DFT results

orthorhombic WIrO₄ (tungsten iridium oxide) [Cmmm, #65] by PET-OMat-S (machine-learned potential) (remark: doubtful: it relaxed to a cell whose proportions differ from the given one's by over 8%; without LO-TO splitting) -> maximum zone-center phonon frequency (no LO-TO splitting) 761 cm^-1
orthorhombic InAlPAs [Pmm2, #25], +4.5% shear strain between [100] and [001] by PBEsol (remark: without LO-TO splitting) -> maximum zone-center phonon frequency (no LO-TO splitting) 402 cm^-1